Rh2UO6 in P42/mnm
functional: PBEsol
heat of formation: -1.82 eV/atom

Mg(OH)₂·H₂O in C2
functional: rev-vdW-DF2
heat of formation: -1.48 eV/atom

rock-salt magnesia
functional: HSE06
heat of formation: -2.80 eV/atom
experiment: formation enthalpy = -601.7 kJ/mol (298 K, coarse-crystalline)

Ti2B2N in R-3m
functional: PBE
heat of formation: -1.31 eV/atom

Y(OH)Se in P63mc
functional: r²SCAN+D4
heat of formation: -2.19 eV/atom

SrPb2WO6 in R3
functional: r²SCAN+rVV10
heat of formation: -2.18 eV/atom

Pt₂ZrAl in P6₃/mmc
functional: PBE
heat of formation: -1.14 eV/atom

CsFeUO₅ in P3̄m1
functional: r²SCAN+U
heat of formation: -2.51 eV/atom